Simulation summary

- InGaZnO4 [P2/m], Li on Zn's site next to a vacancy of In, with its cations ordered, on the In site with 6 O neighbours at a mean 2.19 Å, net spin 2 μB at charge -2 and 1 μB at charge -3: DD-r²SCAN (remark: one charge is never the lowest (negative U); the pair isn't bound at some charges; such values missed their lab check) FWHM at 0 K of the luminescence from electron capture by a centre of charge -2 0.52 eV, free-to-bound emission linewidth at 0 K (hole capture in charge state -3) 0.48 eV
- amorphous SiO2 with 4.1 OH per nm², inhibitor layer of pinacolborane (bound by HBpin + H* → BC6H12O2* + H2), 1.45 nm² cell: rev-vdW-DF2//r²SCAN+rVV10 (remark: r2SCAN+rVV10 missed its lab check on layers' densities and losses; one patch of a glass that a learned potential made; sensitive to the site; the slab has a lower form; this layer may not form) number of molecules per unit area at saturation (until sites run out or further molecules gain over 1.0 eV less than the first) 2.8 molecules per nm²
- gas-phase reaction GaMe2(iPr) → GaHMe2 + propene: CCSD(T)//PBE0-D3(BJ) (remark: not checked against measurements) reaction enthalpy change, ΔH<sub>rxn</sub> (298 K) 94.1 kJ mol⁻¹
- (100) face of MgO with no preadsorbed species, etch step CHF3(g) → CHF2 (on 1 Mg and 1 O) + F (on 1 Mg) (CHF3 breaking its C-F bond), simulation box with 1.41 nm² in-plane area: RPBE//r²SCAN+rVV10 (remark: not checked against measurements) ΔE‡ relative to the adsorbed reactants 2.54 eV, barrier height relative to the separated reactants 2.71 eV, E<sub>a</sub>,rev 2.31 eV, effective activation energy E<sub>a</sub>,eff (greatest rise from any state to any later state) 2.71 eV
- aqueous-phase reaction between H<sub>2</sub>O<sub>2</sub> and Ge(OH)(GeH<sub>3</sub>)<sub>2</sub>(SiH<sub>3</sub>) forming H<sub>2</sub>O and Ge(OH)(GeH<sub>3</sub>)(SiH<sub>3</sub>)(OGeH<sub>3</sub>), pure water as a continuum only, non-dissociated solutes at 1 mol/L: ωB97M-V/SMD//B3LYP-D4 (remark: checked against only a few measurements) ΔG of reaction (25 °C) -362.1 kJ mol⁻¹, change in electronic energy on reaction -376.7 kJ mol⁻¹
- B-substituted wurtzite GaN (8.33% cation-site substitution), (0001) film, biaxial strain ε = -3%, one Ga<sub>44</sub>B<sub>4</sub>N<sub>48</sub> quasirandom cell, no domain walls: DFT-PBEsol (remark: the same calculation in r2SCAN+rVV10 missed its lab check; functionals disagree widely) clamped-film piezoelectric coefficient d<sub>33</sub>,f along the film normal 0.40 pm/V
- atomic S adsorbed on bare anatase TiO2(101), 0.86/nm² coverage: r²SCAN+rVV10 (remark: not checked against measurements) adsorption energy (negative if bound) -1.88 eV
- gas-phase reaction Zr(NEt2)4 + H2O → Zr(NEt2)3(OH) + HNEt2: ωB97M(2)//PBE0-D3(BJ) (remark: not checked against measurements) reaction enthalpy change, ΔH<sub>rxn</sub> (298 K) -64.5 kJ mol⁻¹